compound	symmetry	system	theory	remark	result
HfSe3 (hafnium triselenide)	P21/m, No. 11	(001) plane strained biaxially by -3%, remaining dimensions unchanged	LDA	-	near-Fermi-level density of states (DOS, window half-width ≈ 0.2 eV) 0.153 states/eV per atom
Zr2Ti3Si4	P21/c, No. 14	-	revTPSS	doubtful: it includes the strain energy of another functional's geometry	E_form -1.04 eV/atom
Cd5MgTe5S	Cm	-	PET-OMat-S+D3(BJ) (machine-learned potential)	-	E_form -0.42 eV/atom
YCuNiGe2	I-4m2, No. 119	-	MACE-MPA-0 (machine-learned potential)	without LO-TO splitting	highest-frequency Γ mode without LO–TO splitting 226 cm-1
IrCo5	P-62m, No. 189	-	PBEsol	-	E_form 0.01 eV/atom
IrCo6Ni5	Cmmm, No. 65	+4.5% [001] uniaxial strain	r2SCAN	-	calculated band-gap energy 0.00 eV
Fe5Ga2Ge	I4/mmm, No. 139	-	SevenNet-0 (machine-learned potential)	-	E_form -0.13 eV/atom
Lu2TaNbN4O2	Pm	-	HLE16	doubtful	electron band mass 3.64 mₑ
CrPd5Te	P4/mmm	at 8 GPa	PBEsol	-	net magnetization 0.00 μB per atom
Ca2HfO4	I4/mmm	-	HSE06	-	calculated Eg (direct) 5.465 eV
LaAu4Cd3	P4/mmm, No. 123	with the lattice vectors of LaAu4Al3	BLYP	-	near-Fermi-level density of states (DOS, window half-width ≈ 0.2 eV) 0.457 states/eV per atom
In2ZrCl6	P-31m, No. 162	pressurized to 4.5 GPa	r2SCAN+rVV10	-	mean atomic volume 25.8 Å³/atom